Within DFT (r2SCAN), H as a dilute alloying solute in tungsten nitride W$_{2}$N$_{3}$ in Cm is found to have a solution energy of H on the N site of 1.62 eV, a solution energy of H on the N site at saturation of 2.04 eV and a relaxation volume of H on the N site of 0.3 Å3.
Within DFT (r2SCAN), a neutral O vacancy in Nb4O5 in P42/nmc is found to have an E$_{vac}$ (most electronegative element) of 4.52 eV and a net moment change per monovacancy (ΔM$_{vac}$) of 0.00 Bohr magnetons.
the lithium manganese oxide Li$_{3}$MnO$_{3}$ in P4$_{2}$/mnm was studied in DFT (r2SCAN), where its atomic volume equals 10 A^3/atom.
Within DFT (r2SCAN), the hafnium manganese silicide HfMnSi$_{2}$ in Pbam is found to have a shear modulus of 120 GPa and an elastic modulus (E) of 284 GPa.